DFT results

Q: What does r2SCAN give for a (100)-oriented surface of Ge2PdZr5 (#63)?
A: The E_vac − EF is 4.50 eV.

Task: estimate the r2SCAN result for Co2RhPt (P4/mmm).
Answer: largest local moment 2.22 Bohr magnetons, saturation magnetization 1.22 T, magnitude of the spin polarization at the Fermi level 54 % and E(lowest non-FM order) − E(FM) 80 meV per magnetic atom

Q: What does r²SCAN+U give for Cu3O4Rb2 (#12)?
A: The elastic shear modulus is 20 GPa and the Young's modulus of elasticity is 54 GPa.

Q: What does r2SCAN give for Bi2C2Hf4Zn (#160)?
A: The net magnetic moment μ is 0.00 μ_B/atom.

Task: estimate the HSE06 result for AgO4ScZn2 (#164).
Answer: formation energy per atom -1.96 eV per atom

Task: estimate the r2SCAN result for a (213)-oriented surface of Ge2NaNi2 (#121) (without spin polarization).
Answer: γ_surf 0.93 J/m²

Q: What does r2SCAN give for a (40-41)-oriented surface of Hf7N24Ta9 (#148)?
A: The γ_surf is 1.30 J/m².

Task: estimate the r2SCAN result for HfN4SiTi (#91).
Answer: computed bandgap 0.00 eV

Q: What does r²SCAN+rVV10 give for RbTe20Y7 (#63)?
A: The formation energy per atom is -1.14 eV per atom.

Q: What does r²SCAN+rVV10 give for Cl8In2Mn3 (#186)?
A: The computed smallest direct band-gap energy Eg,dir is 2.81 eV.

Q: What does r2SCAN give for HfO8W2 (#12)?
A: The formation energy per atom is -2.68 eV per atom.

Q: What does r2SCAN give for the (001) surface of V8O15 (P-1)?
A: The E_vac − EF is 4.83 eV.